Computed values

DFT (r2SCAN) gives nitrogen substituting for oxygen in amorphous indium gallium zinc oxide (In:Ga:Zn = 3:1:2) (charge 0, with N bonded to Ga at 1.95 Å, Zn at 1.96 Å, Zn at 2.06 Å, In at 2.22 Å) (remark: a learned potential made the glass) a net atomic charge of that N from Bader analysis of -1.22 e.
RPBE//rev-vdW-DF2 gives Mo(HN(CH3)2)(N(CH3)2)3(NH) adsorbed on Mo/N-terminated β-Mo2N(001) (remark: the same calculation in rev-vdW-DF2 missed its lab check) a formation energy relative to Mo(s), CH₄(g), NH₃(g) and H₂(g) of 9.64 eV.
r²SCAN with HSE06 band edges gives nickel at the silicon position in sinoite (Si₂ON₂) (remark: this method missed its lab check on levels) a zero-phonon line for hole capture in charge state -2 of 3.78 eV, a lattice relaxation energy for hole capture by the -2 charge state of 0.81 eV, an average phonon energy ⟨ħω⟩ for hole trapping at a defect of charge -2 of 88 meV, a lower bound on the HR factor for hole capture at charge -2 of 9.1, a classical barrier height Eb for nonradiative h⁺ capture at q = -2 of 2.74 eV and a FWHM at room temperature of the luminescence from hole capture by a centre of charge -2 of 0.65 eV.
optB88-vdW//r²SCAN+rVV10 gives tricarbonyl(trimethylenemethane)ruthenium adsorbed on a full inhibitor layer of methanesulfonic acid (bound by MeSO3H + OH* → CH3SO3* + H2O; 3.4 per nm²), less one molecule per cell, on amorphous SiO2 with 4.1 OH per nm² (1.45 nm² cell) (remark: not checked against measurements; one patch of a glass that a learned potential made; the slab has a lower form) a non-dissociative adsorption energy (negative if bound) of -1.06 eV.